Calculated properties

Crystal & Symmetry & Case & Method & Remark & Result \\
\hline
CuAu-I ordered InGaAs2 & P-4m2 & Ga on As's site, net spin 0 μB at charge 0 and 1 μB at charge -1 & HSE06 & - & mass-weighted displacement ΔQ between charge states 0 and -1 4.66 amu^½ Å; max. atomic displacement, 0/-1 0.18 Å \\
isolated neutral Ru–Sn atom pair & - & lowest unrestricted SCF solution located & scalar-relativistic r²SCAN & - & N↑ − N↓ at 0.35 Å separation 2; N↑ − N↓ at 0.45 Å separation 4; N↑ − N↓ at 0.5 Å separation 6; N↑ − N↓ at 0.6 Å separation 2; N↑ − N↓ at 0.7 Å separation 0.00; N↑ − N↓ at 0.8 Å separation 0.00 \\
amorphous In-Ga-Zn oxide (In:Ga:Zn = 2:1:1) & - & In atom (bonded to 6 O; to 5 O without the defect; 2.56 Å from the defect) at interstitial H (charge +1; as a hydroxyl; nearest metals Zn at 2.5 Å, In at 2.6 Å, In at 2.7 Å, In at 2.9 Å and In at 3.2 Å) & r²SCAN & such values missed their lab check, which had only other elements; a learned potential made the glass & ¹¹⁵In C_Q 236 MHz; η (EFG) 0.23 \\
boron-doped wurtzite Al0.67Sc0.33N (16.7% of cation sites) & - & σ = 0, monodomain, single SQS configuration, Al24Sc16B8N48 & HSE06 & the same calculation in r2SCAN+rVV10 missed its lab check & d33 piezoelectric coefficient 21.1 pm/V; d31 piezoelectric coefficient -7.4 pm/V; d15 piezoelectric coefficient -1.9 pm/V; substrate-clamped piezoelectric response d33,f along c 12.14 pm/V \\
gas-phase dissociative ionization e⁻ + Si(OH)(OEt) → Si(OH)⁺ + OEt + 2 e⁻ & - & - & CCSD(T)//ωB97X-D3(BJ) & not checked against measurements; a structure keeps a stray imaginary mode & thermochemical onset at 0 K 11.49 eV \\
amorphous In-Ga-Zn oxide (In:Ga:Zn = 1:1:4) & - & O atom (bonded to 1 Ga and 3 Zn; 3.81 Å from the defect) at an O vacancy holding one H (charge -1; as H on metal; the missing O was bonded to 4 Zn; nearest metals Zn at 1.9 Å, Zn at 2.1 Å, Zn at 2.1 Å, Zn at 2.8 Å and Zn at 3.0 Å) & LAK on r²SCAN geometries & such values missed their lab check; a learned potential made the glass; it may ionize in a larger cell; metals trap two of the electrons, and in HSE06 such forms are almost never as stable as charge +1 & NQCC C_Q for ¹⁷O -1.41 MHz \\
the gas-phase oxidative addition Rh(acac) + NH3 → RhH(acac)(NH2) & - & acac: acetylacetonate & CCSD(T)//ωB97X-D3(BJ) & the same calculation in ωB97M-V missed its lab check on transition metals' reaction enthalpies; a ground state's spin is unsure & ΔrH(298 K) -99.0 kJ mol⁻¹ \\
β-gallium(III) oxide & - & substitutional nickel on the gallium site (Ni_Ga), charge 0, spin 1/2, on the Ga site with 6 O at a mean 2.00 Å, about C1 symmetry, nucleus: Ga with 4 O at 1.81 to 1.87 Å, 3.37 Å from the atom with the most spin & DD-PBE0 on HSE06 geometries & the isotropic part lacks core polarization & A_iso(⁶⁹Ga) 8.96 MHz; axial hyperfine coupling constant b of ⁶⁹Ga (with A∥ = a + 2b) 1.79 MHz \\
a-InGaZnO (In:Ga:Zn = 3:1:1) & - & Ga atom (with a share of the trapped electrons; neighbours O at 1.78, 1.92 and 2.02 Å; nearest metal Ga at 2.34 Å; 3.4 Å from the defect) at interstitial H (charge -1; as a hydroxyl; nearest metals Ga at 2.5 Å, In at 2.7 Å, In at 3.0 Å, In at 3.0 Å and In at 3.3 Å) & r²SCAN & a learned potential made the glass; it may ionize in a larger cell; metals trap two of the electrons, and in HSE06 such forms are almost never as stable as charge +1; includes a lasting rearrangement of the glass & ns(defect) − ns(no defect) within the same atom's sphere 0.16 \\
cubic Laves phase Ni2Sc & - & geometry optimized at the r²SCAN level & LAK + Boltzmann transport with a constant mean free path & not checked against measurements & orbital contribution to the transverse MR ratio (3-axis avg., B·λ = 100 T·nm) 1.3 %; orbital contribution to the transverse MR ratio (3-axis avg., B·λ = 1000 T·nm) 56 %; orbital magnetoresistance with field parallel to current (average of three axes, B times mean free path = 100 T nm) 0.79 %; orbital magnetoresistance with field parallel to current (average of three axes, B times mean free path = 1000 T nm) 20 % \\
Si on Sn's site in free-standing monolayer 1T-SnS2 & - & - & HSE06 & a further charge may be stable & stable defect charge q (EF = midgap) 0.00 e; largest stable q (signed) 2 e; q_min (stable charge states) 0.00 e \\
Ti diffusion along the Σ9 (114)[1-10] symmetric tilt grain boundary in bcc W & - & - & RPBE & the same calculation in r2SCAN missed its lab check & energy change on segregation from the lowest-energy site in bulk W (negative if energetically favourable) -0.44 eV \\
bare NiAl(110) & - & surface Ni atom (bonded to 6 Al and 4 Ni, and to W of the adsorbate; 0.2 Å below the adsorbate-free surface's top heavy atom) beside intact adsorbed WCl5, coverage 1.08 per nm² & r²SCAN on r²SCAN+rVV10 geometries & - & ground-state q_Bader(Ni) -2.06 e; Ni local magnetic moment (spin part, ground state) 0.11 μB \\
gaseous P(NH2)3 & - & name: triaminophosphine & binary-encounter-Bethe (BEB) theory on Hartree-Fock orbitals with an ωB97M-V threshold & not checked against measurements & total electron-impact ionization cross section at 10 eV 0.338 Å²; total electron-impact ionization cross section at 12 eV 0.888 Å²; total electron-impact ionization cross section at 15 eV 2.04 Å²; total electron-impact ionization cross section at 20 eV 4.15 Å²; total electron-impact ionization cross section at 30 eV 7.47 Å²; total electron-impact ionization cross section at 50 eV 10.3 Å² \\
As dangling bond (backed by one Al, one Ga and one In) with added H near the interface of Al2O3 on As-terminated In0.5Ga0.5As(001) & - & 0.8 Å into In0.5Ga0.5As from its As-terminated (001) underside, which forms interface 2 with Al2O3 & HISS & one site in one model; the defect moves or rebonds away from this site; a lower structure may be missing; not checked against measurements & energy of reaction for passivation, with the atomic chemical potential fixed by H2 molecules and EF at the centre of the In0.5Ga0.5As band gap (negative if energy is released) -0.19 eV \\
gaseous Ga(tBu) & - & name: (tert-butyl)gallium & ωB97X-D3(BJ) & - & zero-point vibrational energy (ZPVE) 3.258 eV \\
CoSi2 & Fm-3m & Mg migration by the interstitial mechanism & RPBE on r²SCAN geometries & not checked against measurements & Em (3D) 2.36 eV; formation energy of the highest transition state for Mg migration, referenced to bulk Mg 3.77 eV \\
amorphous In-Ga-Zn oxide (In:Ga:Zn = 3:2:1) & - & O atom (bonded to 1 In, 2 Ga and 1 Zn; 3.50 Å from the defect) at interstitial H (charge -1; as a hydroxyl; nearest metals Ga at 2.4 Å, In at 2.8 Å, In at 2.9 Å, In at 3.1 Å and Ga at 3.1 Å) & r²SCAN & such values missed their lab check; a learned potential made the glass; metals trap two of the electrons, and in HSE06 such forms are almost never as stable as charge +1; includes a lasting rearrangement of the glass & NQCC C_Q for ¹⁷O -2.40 MHz; η (EFG) 0.50 \\
an intermediate of the gas-phase ligand exchange CuI + AlCl3 → CuCl + AlCl2I & - & singlet, with both the old and the new bonds & PBE0-D3(BJ)//ωB97X-D3(BJ) & not checked against measurements & ΔH(298 K) relative to separated reactants -154.5 kJ mol⁻¹ \\
the third transition state in the aqueous cleavage of the Si-N bond of SiH2(NH2)-NHSiH3 (a cluster model of hydrogen-rich nitride or polysilazane) by HF with H3O⁺ & - & 3 further explicit waters, etchant at 1 mol/L, its parts already together, associative path; at this point: Si-F forms and H transfer & ωB97M-V/SMD//B3LYP-D4 & - & WBI(Si–N_leaving) 0.41; intrinsic atomic orbital (IAO) charge on the Si center 1.29 e; IAO partial charge of the leaving nitrogen atom -0.94 e; Wiberg index for the partially formed Si-F bond 0.15 \\
amorphous HfO2 with 6.7×10¹⁴ OH/cm² & - & reaction O-H* + HfCp2Me2 → O-Hf(C5H5)2Me* + CH4 (HfCp2Me2 = bis(cyclopentadienyl)dimethylhafnium) at a full inhibitor layer of butanethiol (bound by BuSH + OH* → C4H9S* + H2O; 3.3 per nm²), less one molecule per cell,, 1.19 nm² slab cell, gas phase at 10 Pa & transition-state theory on r²SCAN+rVV10 & not checked against measurements; one patch of a glass that a learned potential made; with estimated vibrations & activation energy from the local Arrhenius slope for gaseous product desorption at 250 °C 0.02 eV; log10 of the attempt frequency for desorption of the volatile product in s⁻¹ at 250 °C 12.9; log10 of the first-order rate constant for desorption of the gaseous product in s⁻¹ at 250 °C 12.8 \\
MoO2F + Cl channel of gas-phase MoO2FCl dissociation & - & - & PBE0-D3(BJ)//ωB97X-D3(BJ) & not checked against measurements & BDE(0 K) 4.25 eV \\
α-cristobalite SiO2(101) with 4.9 Q³ silanols/nm² & - & Hf atom (in C4H14HfN3; bonded to 3 N, and to 2 O of the surface) of the adsorbed product of the step O-Hf(C5H5)(NMe2)2* + NH3 → O-Hf(NH2)(NMe2)2* + CpH (earlier: HfCp(NMe2)3 binds at O-H and loses NMe2 as HNMe2), adsorption density 0.61 nm⁻² & HSE06 ΔSCF on r²SCAN+rVV10 geometries & its lab check passed, but had no case like this; its calibration, in a metal, may not carry over; the product may have lower forms; less sure for a transition metal in a compound & Hf 4f7/2 binding energy (referenced to the vacuum level of the adsorbate-free surface, calibrated to one measured line) 21.08 eV \\
Pca2₁ Hf0.5Zr0.5O2 with La on 3.12% and Ta on 3.12% of the cation sites & - & 0 GPa, one Hf15Zr15LaTaO64 quasirandom supercell, spatially uniform +P to −P switching, tetragonal pathway & r²SCAN+rVV10 & - & mean displacement of the anion sublattice relative to the cation sublattice 0.569 Å; average dynamical charge per anion along the switching path -1.96 e \\